Calculated properties

According to r2SCAN+rVV10, TlCdCl$_{2}$F (P2$_{1}$/m) has an avg. Bader charge (Tl) of 0.82 e, an avg. Bader charge (Cd) of 1.26 e, an avg. Bader charge (Cl) of -0.65 e and an avg. Bader charge (F) of -0.79 e.
At the r2SCAN level, Zn$_{2}$PCl (I$\bar{4}$2d) shows an avg. Bader charge (Zn) of 0.78 e, an avg. Bader charge (P) of -0.88 e and an avg. Bader charge (Cl) of -0.68 e.
According to r2SCAN, Mg$_{3}$ZrNi$_{4}$ (P4/mmm) has an avg. Bader charge (Mg) of 1.56 e, an avg. Bader charge (Zr) of 1.42 e and an avg. Bader charge (Ni) of -1.52 e.
According to r2SCAN, BaSe$_{2}$O$_{5}$ (P2$_{1}$/c) has an avg. Bader charge (Ba) of 1.71 e, an avg. Bader charge (Se) of 2.03 e and an avg. Bader charge (O) of -1.15 e.
At the r2SCAN level, CaMg$_{3}$Al$_{2}$ (C2/m) shows an avg. Bader charge (Ca) of 1.31 e, an avg. Bader charge (Mg) of 1.16 e and an avg. Bader charge (Al) of -2.40 e.
At the r2SCAN level, SrMg2In9 (P4/mmm) shows an avg. Bader charge (Sr) of 1.26 e, an avg. Bader charge (Mg) of 1.46 e and an avg. Bader charge (In) of -0.46 e.
According to r2SCAN+rVV10, BaSrCuZn (R3m) has an avg. Bader charge (Ba) of 0.84 e, an avg. Bader charge (Sr) of 0.85 e, an avg. Bader charge (Cu) of -0.95 e and an avg. Bader charge (Zn) of -0.74 e.
At the r2SCAN level, Sr$_{3}$Cu$_{4}$As$_{4}$ (P$\bar{3}$m1) shows an avg. Bader charge (Sr) of 1.41 e, an avg. Bader charge (Cu) of 0.03 e and an avg. Bader charge (As) of -1.08 e.
According to r2SCAN, Fe2Co2Ni5 (C2/m) has an avg. Bader charge (Fe) of 0.41 e, an avg. Bader charge (Co) of 0.04 e and an avg. Bader charge (Ni) of -0.18 e.
At the r2SCAN level, SrSc2Pt9 (R-3m) shows an avg. Bader charge (Sr) of 1.43 e, an avg. Bader charge (Sc) of 1.75 e and an avg. Bader charge (Pt) of -0.55 e.
According to r2SCAN, Cu$_{6}$AuZn$_{5}$ (Immm) has an avg. Bader charge (Cu) of -0.07 e, an avg. Bader charge (Au) of -0.72 e and an avg. Bader charge (Zn) of 0.23 e.
At the r2SCAN+rVV10 level, BiCdO$_{2}$Cl (P2$_{1}$/m) shows an avg. Bader charge (Bi) of 1.86 e, an avg. Bader charge (Cd) of 1.30 e, an avg. Bader charge (O) of -1.22 e and an avg. Bader charge (Cl) of -0.71 e.